{"formula": "amorphous InGaZnO4", "case": "In atom (bonded to 6 O; 2.78 Å from the defect) at interstitial H (charge -1; as H on metal; nearest metals Zn at 1.7 Å, Zn at 1.7 Å, Ga at 2.2 Å, In at 2.8 Å and In at 3.0 Å)", "xc": "LAK on r²SCAN geometries", "remark": "such values missed their lab check, which had only other elements; a learned potential made the glass; usually not the lowest form at this charge", "¹¹⁵In C_Q [MHz]": 171}
{"formula": "amorphous In-Ga oxide (In:Ga = 1:1)", "case": "O atom (neighbours In at 2.18 Å (which has 6 O), In at 2.21 Å (6 O), In at 2.28 Å (7 O), In at 2.30 Å (6 O)), defect-free, quenched sample 4", "xc": "HSE06 ΔSCF on r²SCAN geometries", "remark": "not checked against measurements; a learned potential made the glass", "O 1s chemical shift in binding energy, referenced to the average of all O sites in the defect-free film [eV]": -0.15}